Simulation summary

Crystal & System & Theory & Remark & Result \\
\hline
bare wurtzite ZnO(10-10) & surface Zn atom (bonded to 4 O; 0.8 Å below the surface's top heavy atom; one of 8 alike) & PBEsol ΔSCF on r2SCAN+rVV10 geometries & its calibration, in a metal, may not carry over & Zn 2p3/2 core-electron binding energy (CEBE) relative to vacuum after calibration to a single measured line 1025.74 eV \\
dimer-reconstructed Si(100)-(2×1) surface with each dimer atom capped by one H & etch step (*Si)2SiF2 + HF(g) + H2O(g) → (*Si)SiF3 + *SiH + H2O(g) (HF breaking the Si-Si back bond, with H2O as the proton's relay; once the site has reacted with 1 HF), 1.18 nm² supercell & r2SCAN+rVV10 & - & new Si–F bond length in the product 1.59 Å; new Si–H bond length in the product 1.49 Å \\
W on Ta's site in amorphous TaN & mean over sites & RPBE on r2SCAN geometries & not checked against measurements; a learned potential made the glass; some hops don't start from their lowest state; sites were chosen for an easy hop of the host's atom & jump barrier into an adjacent tantalum vacancy 1.37 eV \\
Cu(111) (clean surface) & reaction Hf(NMe2)4 → C8H23HfN4* + H* (by C-H scission; Hf(NMe2)4 = tetrakis(dimethylamido)hafnium) at a full inhibitor layer of ethanethiol (bound by EtSH → C2H5S* + ½ H2; 6.1 per nm²), less one molecule per cell,, lateral cell area 1.48 nm², under 10 Pa of gas & transition-state theory on optB88-vdW//r2SCAN+rVV10 & not checked against measurements; a product has no bond to the surface, and might desorb; an unconfirmed saddle; with estimated vibrations & log10 of the reverse rate constant in s⁻¹ at 250 °C 9.0 \\